Calculated properties

We ran HSE06 on Cu4TeSe3 (space group Pmn21) and found that its calculated E<sub>g</sub> is 0.00 eV.
When niobium(II) sulfide (space group I4<sub>1</sub>md) is calculated with HSE06, the calculated E<sub>g</sub> is 0.00 eV.